Computed values

the reaction NbH2Cp2* → NbH2(Cp)* + (Cp)* on Si-terminated NbSi2(10-12) was studied in rev-vdW-DF2 (remark: a much lower path may exist; the saddle is mainly another motion than the bond's breaking), where its length of the breaking Nb-C bond in the transition state equals 2.17 Å, its transition-state imaginary-mode wavenumber with immobile slab atoms, sign dropped equals 61 cm^-1, its q_Bader(ads) at the TS equals -0.75 e and its zero-point energy correction to the forward activation energy equals -0.15 eV.